Computed values

We ran r2SCAN+rVV10 on KSrNi4As4 in Cmmm, orthorhombic and found that its net moment is 0.0 μB/atom.
When Li2Th(CN2)3 in R32, rhombohedral is calculated with DFT-PBEsol, the volume is 13 Å³/atom.